Q: What does r²SCAN+rVV10 give for a surface Hf atom (bonded to 3 O and 4 F, and to O of the adsorbate; 2.7 Å below the adsorbate-free surface's top heavy atom) beside intact adsorbed N2O on amorphous HfO$_{2}$ bearing 6.7 fluorine atoms per square nanometer (coverage 0.84 per nm²) (remark: one small patch, and a learned potential made the glass; the surface is metastable, as it has a lower form)?
A: The Hf-O bond length (min) is 1.97 Å, the longest Hf–O bond is 2.03 Å, the Hf-F bond length (min) is 2.19 Å, the longest Hf–F bond is 2.56 Å and the surface–adsorbate Hf–O bond length is 2.43 Å.

Q: What does RPBE at r²SCAN's lattice give for In$_\text{Cd}$-H$_\text{i}$ in cadmium telluride (CdTe) (charge 0, C3v symmetry)?
A: The defect bond length d_H-In from a single-k-point calculation in the 64-site supercell is 1.791 Å.

Task: estimate the r²SCAN result for an In atom (bonded to 5 O; 3.91 Å from the defect) at interstitial H (charge -1; as H on metal; nearest metals In at 2.0 Å, In at 2.1 Å, In at 2.4 Å, In at 2.8 Å and In at 3.3 Å) in a-In$_{2}$O$_{3}$ (remark: not checked against measurements; a learned potential made the glass; usually not the lowest form at this charge; without the cell's charged background, about 0.2 eV higher per unit of positive charge; with the core hole its sign may differ).
Answer: initial-state In 1s core-level binding energy shift relative to the In average in the defect-free film 0.41 eV and In 1s binding energy shift in the initial-state approximation, relative to the same atom without the defect 0.06 eV

Task: estimate the r²SCAN result for interstitial Ga (Ga$_\text{i}$) diffusion in tantalum diboride (TaB$_{2}$) (P6/mmm).
Answer: m_Ga, lowest-energy state 0 Bohr magnetons, relaxation volume Ω$_{rel}$ of the lowest-energy state 22.6 Å3 and nearest gallium-boron separation in the lowest-energy state 1.98 Å

Task: estimate the GGA-PBEsol result for the band of the antisymmetric deformation of CH3 bonded to N (2 modes per cell) at the reacting site after the step NMe2* → NMe* + CH3* (earlier: NMe2 is adsorbed alone) on Mo(110) (clean) (1.1 nm² cell) (remark: not checked against measurements; the product may have lower forms).
Answer: infrared intensity per cell for polarization perpendicular to the surface 0.0 km/mol

Task: estimate the r²SCAN on r²SCAN+rVV10 geometries result for a free-standing (101) film of 8 cation layers cut from polar orthorhombic (Pca21) Hf0.5Zr0.5O2 (polar axis c, Hf and Zr in alternate planes, with 1 H2O taken up on each face and 1 × (H⁺ taken off on the positive face and H⁺ added on the negative face) per 37 Å² cell) (remark: not checked against measurements; the bare film is only metastable).
Answer: reaction energy ΔE$_{rxn}$ for H$_{2}$O uptake (per cell, bare-film reference, negative if downhill) -4.930 eV

Task: estimate the r²SCAN-D4//ωB97X-D3(BJ) result for the gas-phase dissociative electron attachment e⁻ + Se(NHMe)(NEtMe) → Se(NEtMe) + NHMe⁻ (remark: not checked against measurements).
Answer: thermodynamic energy threshold E$_{thr}$ at 0 K 1.51 eV

Task: estimate the r²SCAN on r²SCAN+rVV10 geometries result for a surface O atom (bonded to H and Si, and to Sc of the adsorbate; 0.2 Å above the adsorbate-free surface's top heavy atom) beside intact adsorbed Sc(MeCp)3 on (101)-oriented α-cristobalite SiO$_{2}$ with a single-silanol surface concentration of 4.9 × 10¹⁴ cm⁻² (coverage 0.61 per nm²) (remark: partly dissociated, with a bond stretched by over 18%).
Answer: Bader charge on O in the ground state -1.52 e and Bader charge on core-ionised O, counting the hole's positive charge -1.06 e

Task: estimate the r²SCAN+rVV10 result for the band of the antisymmetric N-H stretch of weakly hydrogen-bonded NH2 bonded to Si (4 modes per cell) at the reacting site before the step Ru(chd)(CO)3 → Ru(chd)(CO)2* + CO (chd = 1,3-cyclohexadiene) on β-Si$_{3}$N$_{4}$(0001) functionalized with NH$_{2}$ at 6.0/nm² and NH at 6.0/nm² (1.5 nm² cell) (remark: such values missed their lab check in r2SCAN+rVV10; rough for a hydrogen-bonded group).
Answer: Morse-estimated fundamental ν$_{01}$ 3441 cm^-1

Task: estimate the r²SCAN+rVV10 result for the reaction Si-O + NH3 → Si-NH2 + H-O of one molecule with one Si-O bond in amorphous Hf2Si2O5N2 (at one 1.6 Å bond picked as typical, with the attacked Si bonded to 2 O and 2 N, and the leaving O to 1 Si and 2 Hf at angles of 94° and 154° to the bond) (remark: a learned potential made the glass; other bonds change too; the highest of 3 saddles; rough, as the saddle's unstable mode wasn't resolved; a higher saddle may lie on the way).
Answer: ZPE correction to the barrier measured from the separated reactants (free gas and empty glass) 0.09 eV

Task: estimate the r²SCAN result for a Ga atom (bonded to 5 O; to 4 O without the defect; 2.34 Å from the defect) at interstitial H (charge -1; as a hydroxyl; nearest metals Ga at 2.3 Å, Ga at 2.4 Å, In at 2.5 Å, Ga at 2.6 Å and In at 2.9 Å) in amorphous In-Ga-Zn-O (In:Ga:Zn = 1:2:1) (remark: not checked against measurements; a learned potential made the glass; metals trap two of the electrons, and in HSE06 such forms are almost never as stable as charge +1; includes a lasting rearrangement of the glass; without the cell's charged background, about 0.2 eV higher per unit of positive charge; with the core hole its sign may differ).
Answer: initial-state Ga 1s core-level binding energy shift relative to the Ga average in the defect-free film -0.23 eV and Ga 1s binding energy shift in the initial-state approximation, relative to the same atom without the defect -0.23 eV

Task: estimate the r²SCAN+rVV10 result for one N atom on a free-standing h-BN monolayer with a single-hexagon pore (six atoms removed), each of the 6 pore-edge atoms saturated by one H (remark: not checked against measurements).
Answer: further energy gain over its best ordinary site (at a site where it displaces an atom of the sheet, at coarser settings) 3.08 eV

Q: What does PBEsol on HSE06 geometries give for the Ti$_\text{Hf}$ defect in zircon-type hafnium orthosilicate (charge -1, spin 1/2, about D2d symmetry, nucleus: O with 1 Si at 1.63 Å and 2 Hf at 2.11 to 2.25 Å, 4.35 Å from the atom with the most spin, mean of 8 alike) (remark: the sign means little, as η is near 1)?
A: The quadrupolar coupling constant χ of oxygen-17 is -2.56 MHz.

Task: estimate the rev-vdW-DF2 result for the reaction Rh(CH2CHCHCH2)(Cp)* → Rh(cyclo[CCHCHCHCH])(CH2CHCHCH2)* + H* on Rh(111) precovered with 1.9 (Cp) per nm² (1.57 nm² cell) (remark: this method missed its lab check on clean surfaces' barriers).
Answer: transition-state level on the energy profile, with the gas-phase reactant as zero -1.14 eV and ΔE$_{a}$,app (covered − clean), with gas-phase reference states 1.16 eV

Task: estimate the rev-vdW-DF2//r²SCAN+rVV10 result for the reaction Y* + 3 F* + 2 Si(CH3)3(OCH3)(g) → Y vacancy + YF(OCH3)2(g) + 2 SiF(CH3)3(g) at a top Y atom (originally bonded to 8 F) on YF3(010) (1.66 nm² cell) (remark: r2SCAN+rVV10 missed its lab check on which materials etch).
Answer: overall reaction energy per removed atom 5.70 eV

Q: What does RPBE on r²SCAN geometries give for the Pt$_\text{Hf}$ defect in hafnium (Hf) (P6$_{3}$/mmc) (remark: not checked against measurements)?
A: The Pt defect formation energy (reference: elemental bulk Pt) is -1.12 eV.

Q: What does HSE06 (partly with r²SCAN force constants) + T-matrix and Boltzmann transport give for the Pt$_\text{Ga}$ defect in gallium(III) nitride (GaN) (charge -1, 2 unpaired electrons, no free-carrier scattering, 1e20 defects/cm³, averaged over directions) (remark: the same calculation in r2SCAN missed its lab check on dopants that give free carriers; the defect's scattering is probably a little low; leaves out scattering by the defect's spin or reorientation)?
A: The κ$_{L}$ at 200 K is 77.4 W m⁻¹ K⁻¹, the κ$_{L}$ at 400 K is 54.5 W m⁻¹ K⁻¹ and the κ$_{L}$ at 600 K is 43.2 W m⁻¹ K⁻¹.

Q: What does r²SCAN give for an O atom (bonded to 2 In and 2 Zn; 3.33 Å from the defect) (the lower in coupling of 2 such) at an O vacancy (charge +2; the missing O was bonded to 2 In and 2 Zn; nearest metals In at 2.2 Å, Zn at 2.5 Å, Zn at 2.5 Å, Zn at 2.9 Å and Zn at 3.2 Å) in amorphous In-Ga-Zn-O (In:Ga:Zn = 5:1:6) (remark: such values missed their lab check; a learned potential made the glass; includes a lasting rearrangement of the glass)?
A: The ¹⁷O QCC (C_Q) is -2.41 MHz and the asymmetry parameter of the nuclear quadrupole interaction is 0.86.

Task: estimate the TASK result for interstitial H near the interface of ZrO2/SiO2 on Si(001) (0.7 Å into the amorphous SiO2 from interface 2, the first interface of SiO2 with ZrO2, bonded to 1 O at charge +1, bonded to 2 Zr at charge -1) (remark: one site in one model; its depth differs with its charge; the same calculation in HSE06 missed its lab check).
Answer: E$_{t}$ − E$_{v}$ (+1/-1), Si 0.16 eV

Q: What does HSE give for La$_\text{Al}$-Zr$_\text{Al}$ in alpha-aluminium oxide (charge 0, spin 1/2, about C3 symmetry, nucleus: La with 9 O at 2.15 to 2.95 Å, part of the defect, 3.04 Å from the atom with the most spin) (remark: hardly checked against measurements for such a metal; the isotropic part lacks core polarization)?
A: The ¹³⁹La A-tensor principal component (smallest in magnitude) is -1.20 MHz, the intermediate-magnitude principal value of the ¹³⁹La hyperfine tensor is -1.20 MHz and the largest-magnitude principal value of the ¹³⁹La hyperfine tensor is 10.3 MHz.

Task: estimate the rev-vdW-DF2 result for an ordered monolayer of the phosphonic acid C6H7O3P (R-PO(OH)2 → RPO3H* + H*, R = phenyl, H* on a surface anion) on bare tetragonal SrTiO3(001), SrO-ended (4.95 molecules per nm², 3 per cell) (remark: this kind of calculation missed its lab check).
Answer: film thickness from the topmost atom of the uncoated substrate to the topmost atom of the monolayer, ignoring hydrogen 7.3 Å

Task: estimate the RPBE//rev-vdW-DF2 result for HCHO* → CH$_{2}$* + O* on Ir(111) already carrying 7.8 × 10¹⁴ Cl adatoms/cm² (1.03 nm² cell) (remark: the layer rearranges into a higher form than its reference, and a lower one may exist; the barrier may be too high, as the path starts above the reactants' lowest state; the search may have missed a lower arrangement of the layer; a lower path, on which other bonds change too, may exist).
Answer: reverse activation energy relative to the separately adsorbed products 1.48 eV

Task: estimate the r²SCAN on HSE06 geometries result for the Au$_\text{C}$ defect in carbon (C) (Fd$\bar{3}$m) (charge -1, spin 1, about C3v symmetry, nucleus: C with 3 C at 1.47 to 1.50 Å and 1 Au at 1.91 Å, 1.91 Å from the atom with the most spin, mean of 3 alike) (remark: in a test radical the isotropic part was over 25% off the all-electron value).
Answer: carbon-13 contact hyperfine coupling 32.8 MHz and dipolar ¹³C hyperfine coupling constant T (A∥ = a$_{iso}$ + 2T) 20.1 MHz

Q: What does r²SCAN give for Si-site Sc impurity at the basal 90° Shockley partial dislocation with C core in silicon carbide (SiC) (P6$_{3}$mc) (4H polytype, Burgers vector 1/3⟨1-100⟩, line along ⟨11-20⟩, glide plane (0001), core structure: glide set, with the single-period reconstruction, one defect per 12.3 Å of line) (remark: this method missed its lab check in Si)?
A: The segregation energy to the dislocation for charge state -1, sign chosen so that positive means attraction is 1.17 eV and the segregation energy to the dislocation for charge state 0, sign chosen so that positive means attraction is 1.92 eV.

Q: What does HSE give for model 2 of an Cl-containing O vacancy near the interface of SiO$_{2}$ on Si(001) (0.8 Å into the Si from interface 1) (remark: one site in one model; a metastable level; the passivant doesn't stay bonded at the defect; its rebonding leaves an atom further out short of a bond; its depth differs with its charge; this method missed its lab check)?
A: The E$_{t}$ − E$_{v}$ (+1/0), Si is 0.93 eV and the E$_{t}$ − E$_{v}$ (0/-1), Si is 0.47 eV.

Q: What does r²SCAN-D4//rev-vdW-DF2 give for solid Fe(C17H23)2 (C17H23 has SMILES CC(C)(C)c1c[c-](C(C)(C)C)c2ccccc12) (molecular crystal, space group P21/c, 4 formula units per primitive cell) (remark: the same calculation in rev-vdW-DF2 missed its lab check on differences between like compounds)?
A: The ΔE$_{sub}$ (static, no vibrations) is 131.3 kJ/mol, the estimated sublimation enthalpy ΔH$_{sub}$ at 298 K (static ΔE$_{sub}$ − 2RT) is 126.4 kJ/mol and the static sublimation energy (D4 dispersion term only) is 99.8 kJ/mol.

Q: What does r²SCAN with half a core hole give for an O atom (neighbours Ga at 1.82 Å (which has 4 O), Ga at 1.86 Å (5 O), Ga at 2.16 Å (5 O)) in a-Ga$_{2}$O$_{3}$ (defect-free, quenched sample 6, rearranged to a lower form, 1 eV broadening, energy scale calibrated to ZnO's measured peak) (remark: not checked against measurements; a learned potential made the glass)?
A: The O K-edge absorption intensity at the top of peak 1 of 2 (as a cross section) is 0.93 Mb and the maximum cross-section σ$_{max}$ of O K-edge absorption peak 2 of 2 is 0.94 Mb.

Task: estimate the r²SCAN on HSE06 geometries result for Li on Al's site next to Sc on Al's site in wurtzite AlN (P63mc) (charge -1, spin 1/2, about Cs symmetry, nucleus: Sc with 5 N at 2.03 to 2.78 Å, part of the defect, 2.05 Å from the atom with the most spin) (remark: not checked against measurements).
Answer: eQV_zz/h at the ⁴⁵Sc nucleus -20.7 MHz

Q: What does r²SCAN+rVV10//rev-vdW-DF2 give for the reaction Ni(tmeda)Cl2* + O* → Ni(CH3N(CH3)CH2CHN(CH3)CH3)Cl2* + OH* on Ni(111) (tmeda: tetramethylethylenediamine) (remark: this method puts whole depositions too far uphill)?
A: The ΔE of reaction with adsorbates at infinite separation is -0.67 eV.

Q: What does HSE give for the Ir$_\text{Zr}$ defect in baddeleyite (zirconium oxide) (charge -2, spin 1/2, about C1 symmetry, nucleus: Ir with 4 O at 1.93 to 2.07 Å and 1 Zr at 2.83 Å, part of the defect and with the most spin) (remark: transition-metal guests' couplings missed their lab check; this charge is never the stable one; the orbital term is left out, and may be large; the isotropic part lacks core polarization; in a test radical the isotropic part was over 25% off the all-electron value)?
A: The anisotropic ¹⁹³Ir hyperfine constant b (A∥ = a + 2b) is -22.2 MHz.

Q: What does r²SCAN give for the Si$_\text{Ir}$ defect in iridium dioxide (IrO$_{2}$) (P4$_{2}$/mnm)?
A: The QTAIM atomic charge q(Si) is 3.29 e, the local magnetic moment on Si is 0 Bohr magnetons, the defect relaxation volume is -8.5 Å3 and the closest Si-O contact is 1.83 Å.

Task: estimate the HISS + transition-state theory with r²SCAN prefactors result for H_i defect in amorphous Sn-Zn oxide, cation ratio Sn:Zn = 1:1 (155-atom sample no. 5) (remark: a learned potential made the glass; the activation energy is too high, to judge by measurements on In-Ga-Zn oxides).
Answer: log10 D (cm²/s) at 100 °C, q = +1 -18.3, log10 D (cm²/s) at 200 °C, q = +1 -14.7, log10 D (cm²/s) at 300 °C, q = +1 -12.4 and log10 D (cm²/s) at 400 °C, q = +1 -10.8